Calculated properties

## ordered Ga0.75Al0.25P (P-43m), Au in an interstitial position, ordered compound, μ_i set to the pure elements
rev-vdW-DF2 with HSE06 band edges results
remark: a lower state may be missing; not checked against measurements
ΔH_f (E_F = E_VBM + E_g/2): 3.03 eV
thermodynamically stable charge state at E_F = E_VBM + E_g/2: 1 e

## clean Si(100)-p(2×2) surface with asymmetric dimers, Mo atom (bonded to 2 O and 2 Cl) of intact adsorbed MoO2Cl2, surface coverage 0.85 nm⁻²
r²SCAN+rVV10 results
remark: at best metastable, as a reacted form is lower
min. Mo-O bond distance: 1.83 Å
maximum Mo–O bond length: 1.89 Å
min. Mo-Cl bond distance: 2.25 Å
maximum Mo–Cl bond length: 2.54 Å
vertical distance above the highest heavy atom of the adsorbate-free surface: 1.5 Å

## 2H-WS2 (P63/mmc), C on S's site next to Mo on W's site, 2H polytype, at the measured lattice, charge 0, Cs symmetry, local vibrational mode: the highest of 5
HSE results
harm. freq.: 674 cm⁻¹

## ordered Hf0.5Zr0.5O2 (Pc), Mn at the Hf position, polar orthorhombic phase, Hf and Zr in alternate (001) planes, charge +1, spin 2, about C1 symmetry, nucleus: Zr with 7 O at 2.02 to 2.33 Å, 3.28 Å from the atom with the most spin
PBEsol on HSE06 geometries results
remark: hardly checked against measurements for such a metal; a state with opposed spins is lower; the ground state is unsure; the isotropic part is numerically unsure by about 3 MHz; the isotropic part lacks core polarization
isotropic ⁹¹Zr HFCC: -4.34 MHz

## BiSbTe3 (P2/m), Y at the Bi position, ordered phase of the alloy
DD-RSH-CAM results
remark: this method missed its lab check
only stable charge state: 0.00 e

## H loss from cyclo[CH(O)CH2CH2CHCHCH2CH2CH]* to the surface, giving cyclo[CCH(O)CH2CH2CHCHCH2CH2]* + H*, on Rh(100)
optB88-vdW//rev-vdW-DF2 results
remark: the same calculation in rev-vdW-DF2 missed its lab check
activation energy (E_a) relative to the adsorbed reactant state: 0.10 eV

## perovskite CaTiO3 with 4 La for Ca and 4 Sc for Ti in 8 formula units, one quasi-random cell, stress-free, space group P1, pseudocubic axes a ≤ b ≤ c, single domain at 0 K and fixed strain
r²SCAN+rVV10 with PBEsol's Born charges and ε∞ results
remark: this method missed its lab check; the perovskite cell's tilts and polarity may come from its cation order; functionals disagree over twofold along one direction; the cell is polar, so this may be a frozen ferroelectric's response; r2SCAN+rVV10 overestimates undoped CaTiO3's permittivity
avg. static dielectric constant κ: 89.7
total (electronic + ionic) dielectric constant along a: 66.9
static dielectric tensor component ε_bb: 43.8
c-axis static dielectric constant: 158

## ferroelectric orthorhombic hafnium oxide, Al at the Hf position next to Si at the Hf position, charge 0, spin 1/2, about C1 symmetry, nucleus: O with 1 Al at 1.89 Å and 2 Hf at 2.07 to 2.20 Å, 2.38 Å from the atom with the most spin
HSE results
remark: a lower, rearranged state exists; the electron may be partly the host's own
local p-channel spin population (PAW-sphere projection): 0.142 electrons